Computed values

Hg2PbGeP4 in I-4, No. 82 was studied in PET-OMat-S (machine-learned potential), where its lowest zone-centre optic mode frequency (negative when imaginary) equals 33.31 cm-1.
Ta4C2Se2TeS in Cm, No. 8 was studied in r2SCAN+rVV10, where its volume equals 17.8 Å³ per atom.
Ta3NbRh4In2 in Amm2, No. 38 ((010) biaxial strain, ε = +1.6%) was studied in r2SCAN, where its maximum distance from Nb to its first-shell neighbors equals 3.413 Å and its out-of-plane strain ε⊥ for the (010) orientation equals -1.520 %.
Experiment gives SeO2 (P42/mbc) a formation enthalpy of -230.1 kJ/mol, or -0.7949 eV/atom (298 K). Within r2SCAN+D3(BJ), β-selenious anhydride in Pmc2_1, No. 26 is found to have a formation energy of -0.73 eV atom⁻¹.
ordered Sn0.25Si0.625Ge0.125 in Pm, No. 6 was studied in r2SCAN, where its highest phonon frequency at q = 0 for the cell used in the calculation equals 460.8 cm-1 and its ΔH_mix relative to SnGe3 (R3m) and SnSi3 (R3m) equals 8.929 meV atom⁻¹.
Within rVV10, AgBS2 in C2/c, No. 15 ((001) biaxial strain, ε = -1%) is found to have a calculated electronic band gap of 1.43 eV.
Within HISS, Ca10CuAg in I4/mmm is found to have a volume of 38.0 Å³ per atom.
Mg2HgZnTe4 in P3m1 was studied in PBEsol, where its θD^el equals 169.4 K.
RbLi2Bi in Fm-3m was studied in PET-OMAD-S (machine-learned potential), where its VRH shear modulus G equals 7.28 GPa, its aggregate Young's modulus Y (VRH) equals 19.55 GPa, its C11 equals 47.25 GPa, its C12 equals 7.44 GPa, its C44 equals 3.13 GPa and its polycrystalline Poisson's ratio ν (Hill average) equals 0.343.
Within PBEsol, VMoTaO6 in P4_2nm, No. 102 (remark: not the ground state) is found to have a formation energy of -2.37 eV atom⁻¹.
In2PtAg in P4/mmm, No. 123 was studied in PBEsol, where its DOS near EF (about ±0.2 eV) equals 0.285 states/eV per atom, its VRH shear modulus G equals 15.70 GPa, its aggregate Young's modulus Y (VRH) equals 44.99 GPa, its free-carrier plasma energy averaged over all directions equals 6.774 eV, its unscreened plasma energy in the basal plane equals 6.671 eV and its ħω_p,c equals 6.976 eV.
Within PBEsol, PtGeSTe in C2/m, No. 12 is found to have a calculated electronic band gap of 0.00 eV.